Calculations on an Y interstitial in diamond cubic silicon (charge +1, spin 1, about C3v symmetry, nucleus: Si with 4 Si at 2.31 to 2.35 Å, 4.87 Å from the atom with the most spin, mean of 3 alike) with HSE06 (remark: the ground state is unsure; the isotropic part lacks core polarization) yield a ²⁹Si a$_{iso}$ of -8.21 MHz and an axial component b of the ²⁹Si hyperfine tensor (A∥ = a + 2b) of 0.16 MHz.